When Ti₄PtLi [P4/mmm, tetragonal] ((110) biaxial strain, ε = -0.8%) is calculated with SCAN+rVV10, the DOS near EF (about ±0.2 eV) is 0.542 states/eV per atom.

When TaRu4Al3 [Pmmm] is calculated with DFT (PBEsol) (remark: without LO-TO splitting), the highest phonon wavenumber at q = 0 (without LO–TO splitting) is 345 1/cm.